Task: estimate the HISS result for Ni8As2P in C2/m, No. 12 (-0.8% (001) biaxial strain).
Answer: calculated band gap 0.0 eV

Task: estimate the AM05 result for CoIn2 in Fddd, No. 70.
Answer: density of states within about 0.4 eV of the Fermi energy 0.950 states/eV per atom

Task: estimate the HSE06 hybrid DFT result for K2SnF6 in Fm-3m, No. 225.
Answer: calculated band gap 7.9 eV

Task: estimate the rVV10 result for FeCo4Pt in P6/mmm.
Answer: formation energy 0.0 eV per atom

Task: estimate the TPSS result for Co2NiAl3 in P3m1, No. 156.
Answer: density of states within about 0.2 eV of the Fermi energy 0.783 states/eV per atom, spin polarization near the Fermi level -38.99 % and largest on-site spin moment 1.905 Bohr magnetons

Task: estimate the r2SCAN+rVV10 result for YNi2Ge2 in P4/nmm, No. 129 (at the lattice parameters of YPt2Ge2).
Answer: density of states within about 0.2 eV of the Fermi energy 0.619 states/eV per atom

Q: What does r2SCAN meta-GGA give for TaMn2Ga in Fm-3m, No. 225?
A: The elastic Debye temperature θD is 329.4 K.

Task: estimate the DFT (PBEsol) result for Ge3Sn2SeTe4 in Imm2 (+3% biaxial strain in the (001) plane).
Answer: E(ε) − E(0) 15.33 meV/atom and direction-averaged in-plane stress σip (positive for tension) 2.936 GPa

Q: What does r2SCAN meta-GGA give for ZrGeO4 in Cm, No. 8?
A: The formation energy is -2.6 eV per atom.

Q: What does r2SCAN+rVV10 give for MgSnO3 in P4mm, No. 99?
A: The volume is 13 A^3/atom.

Q: What does HSE12s give for GdScCu4 in Pnnm, No. 58 (remark: doubtful: it includes the strain energy of another functional's geometry)?
A: The energy per atom referenced to the Pmna atomic arrangement is -1.819 meV/atom.

Task: estimate the MACE-MPA-0 (machine-learned potential) result for Nb2Co2GaP in I-42d, No. 122.
Answer: volume 15 A^3/atom

Q: What does HSE06 hybrid DFT give for Pd2CrTe4 in C2/m, No. 12 (↑↑↓↓ spin order)?
A: The calculated band gap is 0.0 eV.

Task: estimate the PET-OMat-S (machine-learned potential) result for Y2Mn3CoGe4 in P-4m2.
Answer: elastic constant C44 63.72 GPa, Poisson's ratio (Voigt–Reuss–Hill average) 0.277, longitudinal sound velocity vl (polycrystalline) 5.087 km/s, S-wave velocity of the polycrystalline material 2.825 km/s and elastic Debye temperature θD 366.5 K

Task: estimate the r2SCAN meta-GGA result for Pb7SSe5Te in R3m, No. 160 (+1.5% uniaxial strain parallel to [0001]).
Answer: average transverse strain -0.505 %

Task: estimate the DFT (PBEsol) result for Hg8SeTe7 in Pmm2, No. 25 (-2.4% (001) biaxial strain).
Answer: E(ε) − E(0) 4.805 meV/atom and direction-averaged in-plane stress σip (positive for tension) -0.971 GPa

Task: estimate the HSE06 hybrid DFT result for TaSn2 in Fddd, No. 70.
Answer: formation energy -0.1 eV per atom

Task: estimate the PET-OMat-S (machine-learned potential) result for Sc3Ag2In in P4/mmm, No. 123.
Answer: B0 74 GPa

Q: What does PET-MAD-S 1.6 (machine-learned potential) give for V2CTe in P6_3/mmc, No. 194?
A: The G_Hill is 72.28 GPa, the E_Hill is 187.7 GPa, the elastic constant C11 is 271.2 GPa, the elastic constant C12 is 161.8 GPa, the elastic constant C13 is 59.43 GPa and the elastic constant C33 is 299.5 GPa.

Q: What does DFT (PBEsol) give for FePdPtAu5 in Pmm2, No. 25 (remark: not the ground state)?
A: The formation energy is 0.1 eV per atom.

Task: estimate the PET-OMat-S (machine-learned potential) result for SnCd3SeTe3 in Amm2, No. 38.
Answer: volume 34 A^3/atom

Task: estimate the r2SCAN meta-GGA result for Rh3NiGa2 in P-3m1.
Answer: density of states within about 0.2 eV of the Fermi energy 0.502 states/eV per atom, spin polarization near the Fermi level -62.93 % and largest on-site spin moment 1.019 Bohr magnetons

Task: estimate the GFN1-xTB (tight binding) result for Pb3CdSe4 in P4/mmm, No. 123.
Answer: elastic constant C44 14.15 GPa, Poisson's ratio (Voigt–Reuss–Hill average) 0.324, longitudinal sound velocity vl (polycrystalline) 3.780 km/s, S-wave velocity of the polycrystalline material 1.931 km/s and elastic Debye temperature θD 217.8 K

Task: estimate the HSE06 hybrid DFT result for GePtS3Se in Pm, No. 6.
Answer: calculated band gap 1.6 eV